Computed values

Task: estimate the rev-vdW-DF2 result for F adatom on Rh(111) precovered with 15.9 Si atoms per nm² (surface cell area 1.01 nm²).
Answer: shortest adsorbate-to-substrate F–Si bond distance 1.62 Å

Q: What does r²SCAN give for RuAl [Pm-3m] (under equibiaxial tensile strain in the (111) plane, relaxed along the normal)?
A: The initial biaxial modulus is 445 GPa.

Q: What does r²SCAN give for an O atom (bonded to 1 In and 3 Zn; 3.46 Å from the defect) at an O vacancy (charge 0; the missing O was bonded to 1 Ga and 2 Zn; nearest metals Zn at 1.5 Å, Ga at 1.6 Å, Zn at 1.8 Å, Zn at 3.4 Å and In at 3.6 Å) in non-crystalline In–Ga–Zn oxide with [In]:[Ga]:[Zn] = 1:1:4 (remark: not checked against measurements; a learned potential made the glass; with the core hole its sign may differ)?
A: The initial-state O 1s core-level shift (CLS) from the mean O binding energy in the defect-free film is -0.26 eV and the initial-state contribution to the O 1s binding energy shift, referenced to the same atom with no defect present is 0.03 eV.

Task: estimate the optB88-vdW//r2SCAN+rVV10 result for the reaction O-H* + HfCp2Me2 → O-Hf(C5H5)Me2* + CpH (HfCp2Me2 = bis(cyclopentadienyl)dimethylhafnium) on β-Si3N4(0001) surface terminated with 6.0 OH nm⁻² and 6.0 NH nm⁻² (1.50 nm² supercell) (remark: r2SCAN+rVV10 missed its lab check on barriers; the slab has a lower form).
Answer: activation barrier from the adsorbed state 1.59 eV and ΔE‡ relative to the separated reactants 0.79 eV